First-principles data

When CoPtO2 [R-3m] is calculated with RPBE (remark: not checked against measurements), the resistivity–mean free path product for transport along a, constant-λ approximation is 15.2 ×10⁻¹⁶ Ω m², the product of bulk resistivity and electron mean free path for current along c, with constant mean free path is 2010 ×10⁻¹⁶ Ω m² and the (ρ₀λ)_avg, average over transport directions, constant mean free path is 22.7 ×10⁻¹⁶ Ω m².
We ran RPBE on MoPt2-type WPt₂ (remark: not checked against measurements) and found that its resistivity–mean free path product for transport along a, constant-λ approximation is 5.26 ×10⁻¹⁶ Ω m², its resistivity–mean free path product for transport along b, constant-λ approximation is 11.4 ×10⁻¹⁶ Ω m², its product of bulk resistivity and electron mean free path for current along c, with constant mean free path is 19.5 ×10⁻¹⁶ Ω m² and its (ρ₀λ)_avg, average over transport directions, constant mean free path is 9.11 ×10⁻¹⁶ Ω m².